First-principles data

Calculations on the fourth intermediate in the aqueous cleavage of the B-N bond of B(NH2)2-NHB(NH2)2 (a cluster model of boron nitride) by water (helped by H3PO4) (3 further explicit waters, etchant at 1 mol/L, associative path; at this point: adduct) with B3LYP-D4/C-PCM yield an interatomic distance r(B-N) for the bond to the departing group of 1.601 Å, an interatomic distance between B and O in the new bond of 1.439 Å and an angle between the newly bound group and the leaving group at the reaction center of 111 degrees.
With B3LYP-D4/C-PCM, we obtain for the first transition state in the aqueous cleavage of the B-N bond of B(NH2)2-NHB(NH2)2 (a cluster model of boron nitride) by H3PO4 (3 further explicit waters, etchant at 1 mol/L, associative path; at this point: B-O forms and H transfer) an interatomic distance r(B-N) for the bond to the departing group of 1.432 Å, a modulus of the imaginary frequency ω_i of 188 cm-1, a length of the forming B–O bond of 2.114 Å and an angle between the forming bond and the leaving-group bond of 101 degrees.